Calculated properties

| compound | system | functional | remark | result |
|---|---|---|---|---|
| layered hexagonal (held flat) AlN with Si on 6.25% of the cation sites and compensating vacancies on 2.08% of the cation sites | clamped to the wurtzite phase's (0001) plane at -2% biaxial strain, one quasi-random Al44Si3N48 cell | PBEsol | not checked against measurements | unit-cell edge length a 3.042 angstrom; c-axis lattice parameter 4.561 angstrom |
| layered hexagonal BeO doped with 4.17 cat% Mg, held flat | fully relaxed Be46Mg2O48 supercell, one special quasi-random structure | r2SCAN | not checked against measurements | unit-cell edge length a 2.709 angstrom; c-axis lattice parameter 5.283 angstrom |
| a (110) superlattice of perovskite CaTiO3 and CaHfO3 | 1 and 1 cation planes in turn, stress-free, space group P21/c, pseudocubic axes a ≤ b | LDA | not checked against measurements | unit-cell edge length a 3.846 angstrom; unit-cell dimension b 3.848 angstrom; c-axis lattice constant 3.903 angstrom; formula-unit volume 57.74 Å³; mean interoctahedral B–X–B bond angle 147.8 °; largest deviation of α, β or γ from 90° 1.7 ° |
| layered hexagonal (held flat) Al0.67Sc0.33N with Ca on 8.33% of the cation sites and Hf on 8.33% of the cation sites | stress-free, one quasi-random Al24Sc16Hf4Ca4N48 cell | PBEsol | not checked against measurements | unit-cell edge length a 3.524 angstrom; c-axis lattice parameter 4.383 angstrom |